crystal & case & method & remark & result \\
\hline
the 180° domain wall on (21-30) in wurtzite GaN & an IDB* with a kink every 2½ cells, whose step moves those kinks, at +4% biaxial strain across the polar axis & r²SCAN+rVV10 & not checked against measurements; small changes of the gap are unreliable & calculated band gap (of a single domain, on the supercell's k-mesh) 1.83 eV; calculated band gap (with the walls, on the supercell's k-mesh) 1.81 eV; valence band edge relative to a single domain's 0.03 eV; conduction band edge relative to a single domain's 0.00 eV \\
P42/nmc-phase ZrO2 with 6.25% La and 6.25% Al cation substitution, compensated by vacancies on 3.12% of the O sites & stress-free, one quasi-random Zr28La2Al2O62 cell & r²SCAN+rVV10 & not checked against measurements; the tetragonal cell is distorted, and is tetragonal only on average & calculated band gap (counting any defect levels) 4.26 eV \\
Al0.67Sc0.33N, layered hexagonal, buckling suppressed by constraint, Si dopant on 6.25% and compensating V_cation on 2.08% of cation sites & stress-free, one quasi-random Al28Sc16Si3N48 cell & LDA & the same calculation in HSE06 missed its lab check & calculated band gap (counting any defect levels) 1.34 eV \\
Ga-doped wurtzite Al0.75Sc0.25N with Ga on 8.33% of cation sites & stress-free, one quasi-random Al32Sc12Ga4N48 cell & HSE06 on r²SCAN+rVV10 geometries & this method missed its lab check & calculated band gap (counting any defect levels) 4.82 eV \\
Mg-doped wurtzite ZnO with Mg on 33.3% of cation sites & (0001) film at +3% biaxial strain, one quasi-random Zn32Mg16O48 cell, lowest unconstrained path found for polarization reversal in 48 formula units & HSE06 on r²SCAN+rVV10 geometries & - & calculated band gap (at the transition state) 3.42 eV \\
Hf0.5Zr0.5O2:Ge (6.25 cat%) in the monoclinic P21/c phase & clamped to the polar phase's (111) plane at +3% biaxial strain, in its own lowest orientation, one quasi-random Hf15Zr15Ge2O64 cell & PBEsol & not checked against measurements & calculated band gap (counting any defect levels) 3.43 eV \\
AlN, layered hexagonal, buckling suppressed by constraint, Er dopant on 25% of cation sites & stress-free, one quasi-random Al36Er12N48 cell & LDA & the same calculation in HSE06 missed its lab check; 4f levels left out & calculated band gap (counting any defect levels) 1.60 eV \\
Gd-doped rocksalt Al0.83Sc0.17N with 12.5% of the cation sites substituted & stress-free, one quasi-random Al34Sc8Gd6N48 cell & HSE06 on r²SCAN+rVV10 geometries & this method missed its lab check; 4f levels left out & calculated band gap (counting any defect levels) 2.28 eV \\